Simulation summary

| Crystal | Space group | System | Functional | Result |
|---|---|---|---|---|
| Rb₂SrPu₃O₁₂ | No. 2 | - | HSE06 | calculated VBM–CBM gap 2.73 eV |
| AgMnNpS₄ | No. 74 | 237Np Mössbauer parameters | r2SCAN | δ_IS (Np, rel. to NpAl₂) -4 mm/s |
| Ba(VO)₂(HSeO₃)₂(SeO₃)₂ | No. 14 | - | r²SCAN+U | effective mass of electrons 7.50 m_e |
| ZrGeF₆ | No. 13 | - | r²SCAN+rVV10 | mean Bader effective charge Q_B of Zr 2.90 e; mean Bader effective charge Q_B of Ge 1.60 e; mean Bader effective charge Q_B of F -0.75 e |
| Sc4PtGa12 | Im-3m | - | r2SCAN | single-crystal elastic constant C11 176 GPa; single-crystal elastic constant C12 58.0 GPa; single-crystal elastic constant C44 53.7 GPa |
| V₄W₄Mo₃ | No. 139 | - | r2SCAN | Re ε_r at 633 nm wavelength -2.1; Im(ε) at 633 nm 25 |
| monoclinic SF₆ | - | - | r²SCAN+rVV10 | electron effective mass in a direction tilted 27 degrees from the a axis 1.2 m_e; conduction-band effective mass at 27° from the normal to the (001) plane 1.2 m_e; m_e*[010] 1.3 m_e |
| ScNbB₄ | No. 71 | - | r2SCAN | orbital-resolved DOS at E_F for Sc 3d (eV⁻¹ per Sc atom) 0.17; orbital-resolved DOS at E_F for Nb 4d (eV⁻¹ per Nb atom) 0.40; orbital-resolved DOS at E_F for B 2p (eV⁻¹ per B atom) 0.045 |
| Sr(OH)I | No. 12 | - | HSE06 | calculated E_g (direct) 5.02 eV; bandgap calculated with spin–orbit coupling (SOC) 4.74 eV; calculated E_g^dir (with SOC) 4.78 eV |
| Rb₂LiCmBr₆ | No. 225 | - | r²SCAN+rVV10 | E above hull 37 meV per atom; cohesive energy per atom 3.61 eV atom⁻¹; volumetric mass density 4.56 g cm⁻³; net magnetisation 7 μB per formula unit; formation enthalpy with spin-orbit coupling -1.967 eV atom⁻¹ |
| AgMnRhCl₆ | No. 163 | - | r²SCAN+U | magnetic moment per atom 0.00 μ_B/atom |
| ordered Mg₀.₂₅Zn₁.₇₅Ga₃ | No. 148 | - | r2SCAN | L* 94; CIE a* 0.00; CIELAB b* 0.00; chroma C* 0.00 |
| Ag₃Al₅ | No. 12 | - | r2SCAN | g(E_F) 0.31 per eV per atom |
| Sr3BiRhO6 | R-3c | - | r2SCAN | 6s-projected electron count per Bi site in the occupied bands 1.8; occupied Bi 6s band center relative to the valence band maximum -9.31 eV; 6p-projected electron count per Bi site in the occupied bands 1.5; occupied Bi 6p band center relative to the valence band maximum -4.46 eV; 4d-projected electron count per Rh site in the occupied bands 7.3; occupied Rh 4d band center relative to the valence band maximum -2.69 eV |
| Ti₈Ga₄CN₃ | No. 164 | - | r2SCAN | reflectance at 450 nm 50 %; reflectance at 550 nm 56 %; reflectance at 633 nm 51 %; reflectance at 650 nm 51 % |
| FePt₄ZnGa₂ | No. 123 | - | r2SCAN | orbital-resolved DOS at E_F for Fe 3d (eV⁻¹ per Fe atom) 0.46; orbital-resolved DOS at E_F for Pt 5d (eV⁻¹ per Pt atom) 0.19; orbital-resolved DOS at E_F for Zn 3d (eV⁻¹ per Zn atom) 0.007; orbital-resolved DOS at E_F for Ga 4s (eV⁻¹ per Ga atom) 0.047; orbital-resolved DOS at E_F for Ga 4p (eV⁻¹ per Ga atom) 0.24 |